Simulation summary

ordered Ge₂.₅Si₀.₅N₄ (Pm), -2.4% biaxial strain in the (001) plane | PET-OMat-S (machine-learned potential) | volume 12.0 Å³ per atom
WMoS4, sheet, -0.75% uniaxial strain along a shortest lattice vector | MACE-MPA-0 (machine-learned potential) | energy relative to the unstrained cell 0.776 meV/atom | uniaxial stress, positive in tension -1.130 N/m
t-Te, -1.6% biaxial strain in the (0001) plane | rev-vdW-DF2 | lowest optical phonon at the zone centre (negative if imaginary) 79.33 cm⁻¹
CaPbSn₂O₆ (I4̄2m) | MACE-MPA-0 (machine-learned potential) | volume 13.4 Å³ per atom
wurtzite GaP, -0.5% uniaxial strain along [11-20] | SevenNet-0+D3(BJ) (machine-learned potential) | energy relative to the unstrained cell 0.125 meV/atom | uniaxial stress, positive in tension -0.406 GPa
NbPt₃S₆Se₂ (P2/m) | r2SCAN+rVV10 (remark: doubtful: it includes the strain energy of another functional's geometry) | formation energy -0.59 eV per atom
MgZnBi₄O₁₂ (Pm), +1.6% biaxial strain in the (001) plane, other dimensions held | DFT (PBEsol) | energy relative to the unstrained cell 4.872 meV/atom | mean in-plane stress, positive in tension 3.531 GPa
Rh2Al5 (P63/mmc), +1.5% biaxial strain in the (10-10) plane, other dimensions held | DFT (PBEsol) | density of states within about 0.4 eV of the Fermi level 0.180 states/eV per atom | energy relative to the unstrained cell 6.939 meV/atom | mean in-plane stress, positive in tension 4.770 GPa
Cu₂ZnSnSSe₃ (Cm), +2% biaxial strain in the (001) plane | PBEsol+D3(BJ) | volume 21.4 Å³ per atom
BaSr2Nb3O9 (P-3m1) | SevenNet-0 (machine-learned potential) | elastic constant C44 85.44 GPa | Poisson's ratio (Hill average) 0.319 | longitudinal speed of sound in a polycrystal 6.717 km/s | transverse speed of sound in a polycrystal 3.463 km/s | elastic Debye temperature 480.1 K
BaCd₂P₂ (P3̄m1), on the lattice of BaCd2As2 | DFT (PBE) | bulk modulus 34 GPa
SiO₂ (P1) | DFT (LDA) | mean electron effective mass 2.36 electron masses [expt.: SiO2 (amorphous): electron mass = 0.5 m_e (film, tunnelling effective mass, thermally grown thin oxide, Fowler-Nordheim tunnelling)]
tetragonal ZrOS, -3.6% biaxial strain in the (110) plane, other dimensions held | GLLB-SC | hole mass (harmonic mean over directions) 0.538 m_e
MgLa₂TiO₆ (P2₁/c), +0.8% uniaxial strain along [100] | DFT (PBEsol) | mean electron effective mass 2.03 electron masses
Pb₃SeTe₂ (P3̄m1) | DFT (LDA) | elastic constant C33 73.64 GPa | elastic constant C44 50.41 GPa | Poisson's ratio (Hill average) 0.260 | longitudinal speed of sound in a polycrystal 3.314 km/s | transverse speed of sound in a polycrystal 1.888 km/s | elastic Debye temperature 198.3 K
Ba₂ZrTiO₆ (Fm3̄m), started as R3m | DFT (PBEsol) | volume 13.6 Å³ per atom
β-WSi₂ | DFT (PBE) | lattice constant a 4.613 Å | lattice constant c 6.646 Å | density 9.762 g/cm³ | mean distance to the nearest neighbour 2.579 Å | shortest distance from Si to its first shell of neighbours 2.573 Å | longest distance from Si to its first shell of neighbours 2.688 Å [expt.: a = 4.614, c = 6.414 Å (CrSi2 type, hexagonal, 300 K), density = 10.12 g/cm³ (CrSi2 type (C40), X-ray density)]
ScSi2NbO8 (I-4m2), +3.6% biaxial strain in the (001) plane | RPBE (remark: doubtful) | mean electron effective mass 2.42 electron masses
CaTiB₄C₄ (P4/m) | MACE-MPA-0 (machine-learned potential) | formation energy -0.19 eV per atom
TiTaFe₂ (Fm3̄m) | PW91 | density of states within about 0.2 eV of the Fermi level 0.778 states/eV per atom | mean Fermi velocity 3.515 10⁵ m/s | spin polarisation near the Fermi level 63.09 % | largest spin moment on one atom 0.634 μB
Sr₂SnTiO₆ (P4/mmm) | DFT (PBEsol) | formation energy -2.79 eV per atom
HfZr₂SiO₈ (I4̄) | MACE-MPA-0 (machine-learned potential) (remark: without LO-TO splitting) | highest zone-center phonon frequency 773 cm⁻¹
ZnSiN₂ (P6̄m2) | vdW-DF (remark: without LO-TO splitting) | highest zone-center phonon frequency 689 cm⁻¹
Sr2SnZrO6 (Amm2) | DFT (PBE) | calculated band gap 2.36 eV